[PBEsol + non-self-consistent spin-orbit coupling on rescaled r²SCAN geometries] Ir in Fm-3m, free-standing 5.01 nm thick (100) film, 26 atomic layers, 300 K, current along [001] (remark: not checked against measurements): ballistic conductance per width (Fermi level shifted by -0.2 eV) = 101 G₀/nm, ballistic conductance per width (Fermi level shifted by -0.1 eV) = 102 G₀/nm, ballistic conductance per width (Fermi level shifted by +0.1 eV) = 104 G₀/nm, ballistic conductance per width (Fermi level shifted by +0.2 eV) = 105 G₀/nm
[RPBE on rescaled r²SCAN geometries] CuAl2 in I4/mcm, #140, freestanding (100) thin film (t = 1.1 nm), [010] transport at 300 K, 11-atomic-layer slab with two Al-terminated surfaces, each cleaved 1.09 Å above the underlying Al layer, top side carrying an ordered N adlayer of 3.5 × 10¹⁴ atoms/cm² (remark: not checked against measurements; partly reconstructed from the ideal cut): ballistic conductance per width (Fermi level shifted by -0.2 eV) = 8.28 G₀/nm, ballistic conductance per width (Fermi level shifted by -0.1 eV) = 8.41 G₀/nm, ballistic conductance per width (Fermi level shifted by +0.1 eV) = 7.80 G₀/nm, ballistic conductance per width (Fermi level shifted by +0.2 eV) = 7.62 G₀/nm
[RPBE on rescaled r²SCAN geometries] Pt2Si in I4/mmm, #139, freestanding (101) thin film (t = 0.66 nm), 6-atomic-layer slab, both surfaces Pt-terminated, unrelaxed spacing of 0.82 Å to the subsurface Si layer, T = 300 K, transport along [1-1-1] (remark: not checked against measurements): ballistic conductance per width (Fermi level shifted by -0.2 eV) = 4.06 G₀/nm, ballistic conductance per width (Fermi level shifted by -0.1 eV) = 4.16 G₀/nm, ballistic conductance per width (Fermi level shifted by +0.1 eV) = 4.36 G₀/nm, ballistic conductance per width (Fermi level shifted by +0.2 eV) = 4.84 G₀/nm
[PBEsol on rescaled r²SCAN geometries] Pd2Si in P-62m, #189, freestanding (11-20) thin film (t = 0.32 nm), 5 atomic layers thick, different top and bottom surfaces, top Pd-terminated and truncated 0.44 Å above the next Pd layer down, conduction along [0001] at 300 K (remark: not checked against measurements): ballistic conductance per width (Fermi level shifted by +0.1 eV) = 1.56 G₀/nm, ballistic conductance per width (Fermi level shifted by +0.2 eV) = 2.15 G₀/nm
[RPBE on rescaled r²SCAN geometries] Nb3Al in Pm-3n, #223, freestanding (111) thin film (t = 0.64 nm), 9 atomic layers thick, Al-terminated top and bottom, current in the [10-1] direction at 300 K (remark: not checked against measurements): ballistic conductance per width (Fermi level shifted by -0.2 eV) = 3.61 G₀/nm, ballistic conductance per width (Fermi level shifted by -0.1 eV) = 3.37 G₀/nm, ballistic conductance per width (Fermi level shifted by +0.1 eV) = 2.41 G₀/nm, ballistic conductance per width (Fermi level shifted by +0.2 eV) = 2.38 G₀/nm
[r2SCAN] W in Im-3m, #229, freestanding (110) thin film (t = 1.12 nm), 5 layers of atoms, upper face decorated with ordered oxygen adatoms (7 nm⁻²), J ∥ [001], T = 300 K (remark: not checked against measurements): ballistic conductance per width = 11.0 G₀/nm, ballistic conductance per cross-sectional area = 0.760 ×10¹⁵ S/m², ratio to the bulk's ballistic conductance per area = 0.869, ratio to the bulk's conductivity (at the same constant relaxation time) = 0.599, ratio to the clean film's ballistic conductance (along the same crystal direction) = 0.624
[r2SCAN] MoP in P-6m2, free-standing 1.12 nm thick (10-10) film, 8 atomic layers, unlike faces with the top one P-terminated, with 9.7 O atoms/nm² adsorbed in an ordered layer on the top face, 300 K, current along [1-210] (remark: not checked against measurements): ballistic conductance per width = 7.00 G₀/nm, ballistic conductance per cross-sectional area = 0.484 ×10¹⁵ S/m², ratio to the bulk's ballistic conductance per area = 0.807, ratio to the bulk's conductivity (at the same constant relaxation time) = 0.590, ratio to the clean film's ballistic conductance (along the same crystal direction) = 0.874
[RPBE on rescaled r²SCAN geometries] TiAl in P4/mmm, #123, freestanding (111) thin film (t = 1.85 nm), 8 atomic layers thick, transport along [1-10] at 300 K, indices refer to the four-atom unit cell (remark: not checked against measurements; a lower magnetic state may have been missed; functionals differ widely on its moments): ballistic conductance per width = 12.3 G₀/nm, ballistic conductance per cross-sectional area = 0.508 ×10¹⁵ S/m², ratio to the bulk's ballistic conductance per area = 0.603, ratio to the bulk's conductivity (at the same constant relaxation time) = 0.429, share of the ballistic conductance in the majority spin channel = 47 %
[PBEsol on rescaled r²SCAN geometries] Mo3Si in Pm-3n, #223, freestanding (100) thin film (t = 0.92 nm), slab of 7 atomic layers with two Mo/Si-terminated surfaces, conduction at 300 K along the in-plane <100> axis of higher conductivity (remark: not checked against measurements): ballistic conductance per width (Fermi level shifted by -0.2 eV) = 6.88 G₀/nm, ballistic conductance per width (Fermi level shifted by -0.1 eV) = 8.03 G₀/nm, ballistic conductance per width (Fermi level shifted by +0.1 eV) = 8.71 G₀/nm, ballistic conductance per width (Fermi level shifted by +0.2 eV) = 8.41 G₀/nm
[r2SCAN] Ta2N in P-3m1, #164, freestanding (0001) thin film (t = 0.49 nm), 3-atomic-layer slab, both surfaces Ta-terminated, unrelaxed spacing of 1.26 Å to the subsurface N layer, T = 300 K, transport along [11-20] (remark: not checked against measurements): ballistic conductance per width = 5.84 G₀/nm, ballistic conductance per cross-sectional area = 0.924 ×10¹⁵ S/m², ratio to the bulk's ballistic conductance per area = 1.31, ratio to the bulk's conductivity (at the same constant relaxation time) = 1.26
[PBEsol + non-self-consistent spin-orbit coupling on rescaled r²SCAN geometries] HfSi2 in Cmcm, free-standing 1.89 nm thick (110) film, 32 atomic layers, both faces Si-terminated and cut 0.38 Å above the next Si layer, 300 K, current along [001] (remark: not checked against measurements): ballistic conductance per width (Fermi level shifted by -0.2 eV) = 6.00 G₀/nm, ballistic conductance per width (Fermi level shifted by -0.1 eV) = 6.30 G₀/nm, ballistic conductance per width (Fermi level shifted by +0.1 eV) = 5.88 G₀/nm, ballistic conductance per width (Fermi level shifted by +0.2 eV) = 6.30 G₀/nm
[RPBE on rescaled r²SCAN geometries] Al3Hf in I4/mmm, free-standing 0.94 nm thick (112) film, D022 structure, 4 atomic layers, 300 K, current along [1-10] (remark: not checked against measurements): ballistic conductance per width (Fermi level shifted by -0.2 eV) = 4.61 G₀/nm, ballistic conductance per width (Fermi level shifted by -0.1 eV) = 5.06 G₀/nm, ballistic conductance per width (Fermi level shifted by +0.1 eV) = 4.36 G₀/nm, ballistic conductance per width (Fermi level shifted by +0.2 eV) = 4.31 G₀/nm
[PBEsol on rescaled r²SCAN geometries] HfN in Fm-3m, free-standing 2.99 nm thick (111) film, 23 atomic layers, both faces Hf-terminated, 300 K, current along [10-1] (remark: not checked against measurements; a slightly lower magnetic state may exist): ballistic conductance per width (Fermi level shifted by -0.2 eV) = 25.6 G₀/nm, ballistic conductance per width (Fermi level shifted by -0.1 eV) = 26.4 G₀/nm, ballistic conductance per width (Fermi level shifted by +0.1 eV) = 27.1 G₀/nm, ballistic conductance per width (Fermi level shifted by +0.2 eV) = 28.1 G₀/nm
[PBEsol + non-self-consistent spin-orbit coupling on rescaled r²SCAN geometries] WC in P-6m2, #187, freestanding (0001) thin film (t = 0.71 nm), thickness 5 atomic layers, two W-terminated surfaces, plus an ordered top-side H adlayer, areal density 6.8 at./nm², T = 300 K, I ∥ [11-20] (remark: not checked against measurements): ballistic conductance per width (Fermi level shifted by -0.2 eV) = 5.85 G₀/nm, ballistic conductance per width (Fermi level shifted by -0.1 eV) = 6.10 G₀/nm, ballistic conductance per width (Fermi level shifted by +0.1 eV) = 6.00 G₀/nm, ballistic conductance per width (Fermi level shifted by +0.2 eV) = 6.09 G₀/nm
[PBEsol on rescaled r²SCAN geometries] Cu2Al3 in P-3m1, #164, freestanding (11-20) thin film (t = 0.2 nm), 1 atom thick, at 300 K, current in the [0001] direction (remark: not checked against measurements): ballistic conductance per width = 3.72 G₀/nm, ballistic conductance per cross-sectional area = 1.41 ×10¹⁵ S/m², ratio to the bulk's ballistic conductance per area = 2.46, ratio to the bulk's conductivity (at the same constant relaxation time) = 2.14
[r2SCAN] NbAs in I4_1md, #109, freestanding (112) thin film (t = 0.68 nm), 6-atomic-layer slab with inequivalent surfaces, ordered N overlayer adsorbed on the Nb-terminated top at a coverage of 3.2 atoms nm⁻², current in the [11-1] direction at 300 K (remark: not checked against measurements; magnetic here, unlike the bulk, perhaps spuriously; functionals differ widely on its moments; very sensitive to the Fermi level): ballistic conductance per width (Fermi level shifted by -0.2 eV) = 1.82 G₀/nm, ballistic conductance per width (Fermi level shifted by -0.1 eV) = 1.65 G₀/nm, ballistic conductance per width (Fermi level shifted by +0.1 eV) = 1.44 G₀/nm, ballistic conductance per width (Fermi level shifted by +0.2 eV) = 2.03 G₀/nm
[RPBE on rescaled r²SCAN geometries] Nb in Im-3m, #229, freestanding (110) thin film (t = 0.7 nm), 3 layers of atoms, upper face decorated with ordered hydrogen adatoms (6.4 nm⁻²), J ∥ [1-1-1], T = 300 K (remark: not checked against measurements): ballistic conductance per width (Fermi level shifted by -0.2 eV) = 10.2 G₀/nm, ballistic conductance per width (Fermi level shifted by -0.1 eV) = 10.4 G₀/nm, ballistic conductance per width (Fermi level shifted by +0.1 eV) = 10.3 G₀/nm, ballistic conductance per width (Fermi level shifted by +0.2 eV) = 10.7 G₀/nm
[r2SCAN] Ta2Si in I4/mcm, #140, freestanding (100) thin film (t = 1.03 nm), 10 atomic layers thick, Si-terminated top and bottom, current in the [010] direction at 300 K (remark: not checked against measurements): ballistic conductance per width (Fermi level shifted by -0.2 eV) = 4.89 G₀/nm, ballistic conductance per width (Fermi level shifted by -0.1 eV) = 4.33 G₀/nm, ballistic conductance per width (Fermi level shifted by +0.1 eV) = 4.12 G₀/nm, ballistic conductance per width (Fermi level shifted by +0.2 eV) = 5.39 G₀/nm
[PBEsol on rescaled r²SCAN geometries] Al2Sc in Fd-3m, #227, freestanding (100) thin film (t = 1.83 nm), 19 atomic planes, Al termination top and bottom, 300 K, I ∥ the less conductive in-plane <110> axis (remark: not checked against measurements): ballistic conductance per width (Fermi level shifted by -0.2 eV) = 9.65 G₀/nm, ballistic conductance per width (Fermi level shifted by -0.1 eV) = 9.27 G₀/nm, ballistic conductance per width (Fermi level shifted by +0.1 eV) = 8.15 G₀/nm, ballistic conductance per width (Fermi level shifted by +0.2 eV) = 8.05 G₀/nm
[PBEsol on rescaled r²SCAN geometries] RhSi in Pnma, #62, freestanding (001) thin film (t = 1.28 nm), 16-atomic-layer slab, both surfaces Si-terminated, unrelaxed spacing of 0.93 Å to the subsurface Rh layer, T = 300 K, transport along [010] (remark: not checked against measurements): ballistic conductance per width = 8.50 G₀/nm, ballistic conductance per cross-sectional area = 0.518 ×10¹⁵ S/m², ratio to the bulk's ballistic conductance per area = 1.36, ratio to the bulk's conductivity (at the same constant relaxation time) = 1.22
[RPBE on rescaled r²SCAN geometries] CoSi in P2_13, #198, freestanding (111) thin film (t = 0.76 nm), asymmetric 12-layer slab, Co-terminated top cut 0.71 Å above the underlying Si layer, ordered O adlayer of 3 atoms nm⁻² on top, 300 K, transport direction [1-21] (remark: not checked against measurements; functionals differ widely on its moments): ballistic conductance per width = 1.80 G₀/nm, ballistic conductance per cross-sectional area = 0.181 ×10¹⁵ S/m², ratio to the bulk's ballistic conductance per area = 2.38, ratio to the bulk's conductivity (at the same constant relaxation time) = 1.77, share of the ballistic conductance in the majority spin channel = 49 %, ratio to the clean film's ballistic conductance (along the same crystal direction) = 0.680
[PBEsol on rescaled r²SCAN geometries] Au in Fm-3m, #225, freestanding (111) thin film (t = 1.19 nm), 5 layers of atoms, upper face decorated with ordered oxygen adatoms (6.8 nm⁻²), J ∥ [10-1], T = 300 K (remark: not checked against measurements; partly reconstructed from the ideal cut): ballistic conductance per width (Fermi level shifted by -0.2 eV) = 9.13 G₀/nm, ballistic conductance per width (Fermi level shifted by -0.1 eV) = 9.02 G₀/nm, ballistic conductance per width (Fermi level shifted by +0.1 eV) = 8.68 G₀/nm, ballistic conductance per width (Fermi level shifted by +0.2 eV) = 8.62 G₀/nm
[RPBE on rescaled r²SCAN geometries] Ru in P6_3/mmc, #194, freestanding (0001) thin film (t = 2.99 nm), 14 layers of atoms, upper face decorated with ordered fluorine adatoms (7.9 nm⁻²), J ∥ [11-20], T = 300 K (remark: not checked against measurements): ballistic conductance per width = 52.0 G₀/nm, ballistic conductance per cross-sectional area = 1.34 ×10¹⁵ S/m², ratio to the bulk's ballistic conductance per area = 0.931, ratio to the bulk's conductivity (at the same constant relaxation time) = 0.747, ratio to the clean film's ballistic conductance (along the same crystal direction) = 0.903
[r2SCAN] Pd2Al3 in P-3m1, free-standing 0.52 nm thick (0001) film, 5 atomic layers, both faces Al-terminated and cut 1.02 Å above the next Pd layer, 300 K, current along [1-100] (remark: not checked against measurements): ballistic conductance per width = 4.66 G₀/nm, ballistic conductance per cross-sectional area = 0.699 ×10¹⁵ S/m², ratio to the bulk's ballistic conductance per area = 1.28, ratio to the bulk's conductivity (at the same constant relaxation time) = 1.27
[r²SCAN on rescaled PBEsol geometries] Ni in Fm-3m, free-standing 0.2 nm thick (111) film, 1 atomic layer, 300 K, current along [10-1] (remark: not checked against measurements): ballistic conductance per width (Fermi level shifted by -0.2 eV) = 6.55 G₀/nm, ballistic conductance per width (Fermi level shifted by -0.1 eV) = 6.78 G₀/nm, ballistic conductance per width (Fermi level shifted by +0.1 eV) = 7.19 G₀/nm, ballistic conductance per width (Fermi level shifted by +0.2 eV) = 6.83 G₀/nm
[RPBE on rescaled r²SCAN geometries] MoSi2 in I4/mmm, #139, freestanding (101) thin film (t = 1.19 nm), conduction along [1-1-1] at 300 K, slab of 12 atomic layers cleaved to leave Si 0.99 Å above the underlying Mo plane on each face, ordered array of 7.4 N adatoms per nm² on the upper face (remark: not checked against measurements; partly reconstructed from the ideal cut): ballistic conductance per width = 4.47 G₀/nm, ballistic conductance per cross-sectional area = 0.289 ×10¹⁵ S/m², ratio to the bulk's ballistic conductance per area = 1.99, ratio to the bulk's conductivity (at the same constant relaxation time) = 0.851, ratio to the clean film's ballistic conductance (along the same crystal direction) = 0.708
[r2SCAN] VSi2 in P6222, free-standing 0.74 nm thick (10-11) film, 16 atomic layers, both faces Si-terminated and cut 0.60 Å above the next Si layer, 300 K, current along [1-210] (remark: not checked against measurements; magnetic here, unlike the bulk, perhaps spuriously; functionals differ widely on its moments): ballistic conductance per width (Fermi level shifted by -0.2 eV) = 2.76 G₀/nm, ballistic conductance per width (Fermi level shifted by -0.1 eV) = 2.34 G₀/nm, ballistic conductance per width (Fermi level shifted by +0.1 eV) = 2.31 G₀/nm, ballistic conductance per width (Fermi level shifted by +0.2 eV) = 2.29 G₀/nm
[RPBE on rescaled r²SCAN geometries] TaN in P-6m2, free-standing 1.3 nm thick (0001) film, 9 atomic layers, both faces Ta-terminated, with 6.7 F atoms/nm² adsorbed in an ordered layer on the top face, 300 K, current along [11-20] (remark: not checked against measurements; a slightly lower magnetic state may exist): ballistic conductance per width = 5.17 G₀/nm, ballistic conductance per cross-sectional area = 0.306 ×10¹⁵ S/m², ratio to the bulk's ballistic conductance per area = 7.40, ratio to the bulk's conductivity (at the same constant relaxation time) = 6.14
[RPBE on rescaled r²SCAN geometries] TiSi2 in Fddd, #70, freestanding (111) thin film (t = 3.1 nm), 50-atomic-layer slab, Si termination on both sides, each truncated 0.28 Å above the underlying Si layer, current in the [1-10] direction at 300 K, axes chosen so that a < b < c (remark: not checked against measurements; partly reconstructed from the ideal cut): ballistic conductance per width = 18.0 G₀/nm, ballistic conductance per cross-sectional area = 0.445 ×10¹⁵ S/m², ratio to the bulk's ballistic conductance per area = 0.726, ratio to the bulk's conductivity (at the same constant relaxation time) = 0.441
[PBEsol on rescaled r²SCAN geometries] ZrSi2 in Cmcm, #63, freestanding (010) thin film (t = 0.99 nm), 6-atomic-layer slab, both surfaces Si-terminated, unrelaxed spacing of 2.14 Å to the subsurface Zr layer, T = 300 K, transport along [100] (remark: not checked against measurements): ballistic conductance per width (Fermi level shifted by -0.2 eV) = 11.5 G₀/nm, ballistic conductance per width (Fermi level shifted by -0.1 eV) = 11.6 G₀/nm, ballistic conductance per width (Fermi level shifted by +0.1 eV) = 10.2 G₀/nm, ballistic conductance per width (Fermi level shifted by +0.2 eV) = 8.62 G₀/nm
[RPBE on rescaled r²SCAN geometries] NbP in I4_1md, #109, freestanding (100) thin film (t = 0.67 nm), 4 layers of atoms, upper face decorated with ordered nitrogen adatoms (2.6 nm⁻²), J ∥ [001], T = 300 K (remark: not checked against measurements; functionals differ widely on its moments): ballistic conductance per width (Fermi level shifted by -0.2 eV) = 1.00 G₀/nm, ballistic conductance per width (Fermi level shifted by -0.1 eV) = 1.45 G₀/nm, ballistic conductance per width (Fermi level shifted by +0.1 eV) = 2.20 G₀/nm, ballistic conductance per width (Fermi level shifted by +0.2 eV) = 1.98 G₀/nm
[PBEsol on rescaled r²SCAN geometries] Al3Zr in I4/mmm, #139, freestanding (001) thin film (t = 2.8 nm), D0₂₃ structure, 19 atomic layers, Al-terminated on both faces with the cut 2.14 Å above the next Al/Zr layer, 300 K, current along [110] (remark: not checked against measurements): ballistic conductance per width (Fermi level shifted by -0.2 eV) = 14.7 G₀/nm, ballistic conductance per width (Fermi level shifted by -0.1 eV) = 15.5 G₀/nm, ballistic conductance per width (Fermi level shifted by +0.1 eV) = 17.3 G₀/nm, ballistic conductance per width (Fermi level shifted by +0.2 eV) = 18.5 G₀/nm